Simulation summary

| Compound | Symmetry | System | Method | Remark | Result | experiment |
|---|---|---|---|---|---|---|
| titanium(III) oxide | Immm | - | vdW-DF3-opt2 | - | N(E) within ~0.2 eV of EF 0.496 states/eV per atom | - |
| BaIrRhSn₂ | I4̄m2 | - | r²SCAN | - | bulk resistivity × MFP, c direction 21.70 10⁻¹⁶ Ω m² | - |
| CN₅Ti₂W₄ | P3m1 | - | TM | - | theoretical E_gap 0.00 eV | - |
| LiPRhSc | F4̄3m | - | HSE06 | - | electron band mass 0.34 m₀ | - |
| As₃SbSe₂Te₄ | R3m | - | rVV10 | - | formation energy per atom -0.04 eV atom⁻¹ | - |
| Ba₂O₄Ta | I4/mmm | at 2 GPa | r²SCAN | - | N(E) within ~0.2 eV of EF 0.297 states/eV per atom | - |
| CdPbSe₂ | P4/nmm | - | GAM | - | mean atomic volume 29.5 Å³/atom | - |
| BeGeNa₂SSe₃ | P1 | +1.5% biaxial strain in the (001) plane | PBEsol | - | εs 10.8 | - |
| Cl₆K₂RbSc | R3̄ | +0.5% uniaxial strain along [11-20] | MACE-MPA-0 (machine-learned potential) | - | total energy per atom referenced to zero strain 0.047 meV/atom; tension-positive uniaxial stress 0.090 GPa | - |
| ordered Sn₀.₂₅Si₀.₇₅ | P3̄m1 | +1.5% uniaxial strain along [0001] | r²SCAN | - | a 4.017 angstrom; c 13.58 angstrom; crystal density 3.553 g/cm^3; average distance from each atom to its closest neighbor 2.432 angstrom; minimum first-shell coordination distance d_min of Si 2.381 angstrom; longest Si bond length in the first coordination shell 2.638 angstrom | - |
| CaAgIn2 | Cmcm | - | HSE06 | - | N(E) within ~0.4 eV of EF 0.261 states/eV per atom | - |
| antimony | I4/mmm | - | r²SCAN | doubtful: it relaxed to a cell whose proportions differ from the given one's by over 8% | theoretical E_gap 0.00 eV | Sb (amorphous): band gap 0.1 eV |
| As₂BaNbNi | I4̄m2 | - | PBEsol | - | lowest zone-center optical phonon frequency (negative if imaginary) 79.46 1/cm; e-ph resistivity at 300 K (I ∥ ab) 93.61 μΩ·cm; 300 K lattice-scattering resistivity along c 147.9 μΩ·cm; dimensionless electron–phonon coupling λel-ph 0.487; electron mean free path λ (300 K) 2.217 nm | - |
| SnTe₄Zn₂ | I4̄ | - | SevenNet-l3i5+D3(BJ) (machine-learned potential) | - | GH 16.06 GPa; VRH-averaged elastic modulus E 42.24 GPa; elastic stiffness constant C11 49.71 GPa; elastic stiffness constant C12 31.64 GPa; elastic stiffness constant C13 32.14 GPa; elastic stiffness constant C33 50.76 GPa | - |
| In2Ga3AsBi4 | R3m | - | vdW-DF2 | - | N(E) within ~0.2 eV of EF 0.247 states/eV per atom | - |
| In₃Pd₃Pt₃Sc₂Zr | Imm2 | +2% biaxial strain in the (100) plane | r²SCAN | - | N(E) within ~0.4 eV of EF 0.495 states/eV per atom; total energy per atom referenced to zero strain 9.183 meV/atom; ⟨σ∥⟩ (tension positive) 3.981 GPa | - |
| silver indium telluride | I4̄2d | at 1.5 GPa | PBEsol | - | lowest zone-center optical phonon frequency (negative if imaginary) 25.00 1/cm | - |
| AgAu₄Ba₂Cd₂Zn | C222 | - | r²SCAN+SOC | doubtful | N(E) within ~0.2 eV of EF 0.395 states/eV per atom | - |
| LuO₃Y | P2₁/m | on the lattice of LaYO3 | HSE06 | - | theoretical E_gap 4.42 eV | - |
| D022 Ni₃V | I4/mmm | -0.75% biaxial strain in the (001) plane | MEAM (force field) | - | total energy per atom referenced to zero strain 1.579 meV/atom; ⟨σ∥⟩ (tension positive) -2.889 GPa | - |
| L21 MnRu₂Sb | - | - | OFR2 | - | formation energy per atom -0.12 eV atom⁻¹ | - |
| HfPd₂Pt | P4/mmm | - | HSE12s | without LO-TO splitting | highest optical phonon frequency at Γ 200 1/cm | - |
| Sc3Zr | Pmm2 | - | TPSS | - | N(E) within ~0.2 eV of EF 1.740 states/eV per atom; mean magnitude of the group velocity on the Fermi surface 1.784 10⁵ m/s | - |
| MgLiN | P42/mmc | - | vdW-DF3-opt1 | - | mean atomic volume 11.5 Å³/atom | - |
| Ba₂O₃Zn | C2/c | - | r²SCAN | - | lowest zone-center optical phonon frequency (negative if imaginary) 54.21 1/cm; average ε∞ 4.017; long-wavelength refractive index n∞ averaged over polarisation directions 2.004 | - |
| H₂HfSe | R3m | - | vdW-DF3-opt1 | without LO-TO splitting | highest optical phonon frequency at Γ 1414 1/cm | - |
| Al₃In₃NP₅ | P3m1 | - | r²SCANh | - | theoretical lowest direct band-gap energy E_dir 0.378 eV | - |
| O₄SnZr | C2/m | - | PBEsol | - | highest Γ-point phonon frequency of the simulation cell 835.7 1/cm; mixing enthalpy with respect to C2/m SnO₂ and C2/m ZrO₂ -16.20 meV/atom | - |
| Br₆PbRbTl | P312 | - | HSE06 | - | formation energy per atom -1.07 eV atom⁻¹ | - |
| Cr₃N₂ | R3̄m | -2.4% uniaxial strain along [1-100], other dimensions held | r²SCAN | without LO-TO splitting | highest optical phonon frequency at Γ 652 1/cm | - |
| BaBrH₃Sr | C2/m | - | HSE06 | - | theoretical lowest direct band-gap energy E_dir 3.075 eV | - |
| CuSb₂Sn | Cmmm | - | HSE06 | - | theoretical E_gap 0.00 eV | - |